DFT results

formula; symmetry; system; functional; remark; ΔEf [eV/atom]; measured
Cu2SrSb2; P4/nmm, #129; -; PET-OMAD-S (machine-learned potential); -; -0.5; -
SrAl2Si2; P-3m1; -; PBE; doubtful: it includes the strain energy of another functional's geometry; -0.3; -
δ′-niobium mononitride; -; -; LDA; doubtful: it includes the strain energy of another functional's geometry; -1.4; NbN (phase not stated): formation enthalpy = -236.4 kJ/mol (298.15 K)
Ru3IrO8; P2/m; -; r2SCAN; -; -1.2; -
Pb3C2Ge; P3m1, #156; -; LDA; doubtful: it includes the strain energy of another functional's geometry; 1.3; -
InSb3Se3Te3; Cm; sheet, 1 layer; r2SCAN+D4; doubtful: it includes the strain energy of another functional's geometry; -0.2; -
Ni2CoMg6; P2, #3; -; PBEsol; -; -0.1; -
Sn2Zn4SiGeN8; P1, #1; -; PW91; doubtful: it includes the strain energy of another functional's geometry; -0.2; -
SrBaF2Cl2; Imma, #74; -; LDA; -; -3.7; -
LaOBiS2; P4/nmm, #129; sheet, 1-layer-thick film; PBE+D3(BJ); -; -1.8; -
ordered Sn0.5Ge0.5O2; P21/m, #11; -; PBE+D3(BJ); doubtful: it includes the strain energy of another functional's geometry; -1.6; -
Mg3SbAs; C2/m, #12; -; PBE+D3(BJ); -; -0.4; -
Cs2Rb; Fmmm; -; PET-OMat-S (machine-learned potential); -; 0.0; -
ZnAgCa; C2/m, #12; -; optB88-vdW; doubtful: it includes the strain energy of another functional's geometry; -0.4; -
HfZrSi2; P21/m; -; RPBE; doubtful: it includes the strain energy of another functional's geometry; -0.9; -
TiGeSi; P2/c, #13; -; PBE; -; -0.5; -
SnGeSiN4; P21/m, #11; -; PET-OMat-S (machine-learned potential); -; -0.3; -
WNbS2Te2; P3m1, #156; -; PBEsol; doubtful: it includes the strain energy of another functional's geometry; -0.6; -
pyrite copper disulfide; -; -; r2SCAN+D4; doubtful: it includes the strain energy of another functional's geometry; -0.3; -
SnPb3Te2S2; P4/mmm, #123; -; MACE-MPA-0 (machine-learned potential); -; -0.4; -
Sn2CaBaO6; I-42m, #121; -; PBEsol; -; -2.3; -
ordered GaP0.5As0.5; Pmn21, #31; -; PBEsol; -; -0.4; -
ordered GaAs0.25P0.75; P-43m, #215; -; PBEsol+D3; -; -0.4; -
stannous sulfate (SnSO4); Pnma, #62; sheet, 1-layer-thick film; SevenNet-0 (machine-learned potential); doubtful: it includes the strain energy of another functional's geometry; -1.4; -
indium(III) oxide (In2O3); C2/m, #12; -; SevenNet-0 (machine-learned potential); -; -1.5; In2O3 (Ia-3): formation enthalpy = -930.9 kJ/mol (298 K)
Al6PSb5; Pm, #6; -; PBEsol; -; -0.2; -
Sn2ZnMg3Ge2N8; P1, #1; -; PW91; doubtful: it includes the strain energy of another functional's geometry; -0.4; -
Ti3Pb; P63/mmc, #194; -; LDA; -; -0.1; -
Al2Ga2Sb3As; Fmm2, #42; -; PET-MAD-S 1.6 (machine-learned potential); -; -0.3; -
CoTiSi; Pnma, #62; -; PBE; doubtful: it includes the strain energy of another functional's geometry; -0.8; -
NaH3SeO5; Cc, #9; -; LDA; doubtful: it includes the strain energy of another functional's geometry; -1.3; -
Ti2Zr2Te5Se3; -; sheet; PBE; -; -0.9; -